Calculated properties

formula, symmetry, case, method, 193 nm refractive index calculated with the HSE06 hybrid functional, HSE06 birefringence at 193 nm
scandium orthoniobate, "I41, #80", wavelength: 193, hybrid DFT (HSE06), 2.47, 0.192